Calculations on a single gas-phase pair of neutral Kr atoms (lowest electronic state found, classical scattering by the repulsive part of the potential, by centre-of-mass energy) with scalar-relativistic Hartree-Fock (remark: the same calculation in r2SCAN missed its lab check on noble gases' repulsion below 80 eV) yield a momentum-transfer cross section (at 100 eV) of 5.27 Å², a momentum-transfer cross section (at 300 eV) of 2.99 Å², a momentum-transfer cross section (at 1000 eV) of 1.51 Å² and a momentum-transfer cross section (at 3000 eV) of 0.791 Å².

With scalar-relativistic Hartree-Fock, we obtain for an isolated pair of neutral Cl and Mo atoms (lowest electronic state found, classical scattering by the repulsive part of the potential, by centre-of-mass energy) (remark: not checked against measurements) a momentum-transfer cross section (at 100 eV) of 4.05 Å², a momentum-transfer cross section (at 300 eV) of 2.44 Å², a momentum-transfer cross section (at 1000 eV) of 1.23 Å² and a momentum-transfer cross section (at 3000 eV) of 0.588 Å².